Q: What does PET-OMAD-S (machine-learned potential) give for tetragonal Pt2CuZn (I4/mmm)?
A: The ΔEf is -0.37 eV/atom.

Q: What does PET-OMat-S (machine-learned potential) give for tetragonal MnGaSi (I4/mmm)?
A: The softest optical mode frequency at q = 0 (negative if unstable) is 79.84 cm-1.

Q: What does HSE06 give for Cs2LiIrO6 (Fm-3m)?
A: The ΔEf is -0.75 eV/atom.

Q: What does PBEsol give for tetragonal Fr2ZnF4 (I4/mmm) (remark: without LO-TO splitting)?
A: The maximum zone-center phonon frequency (no LO-TO splitting) is 397 cm-1.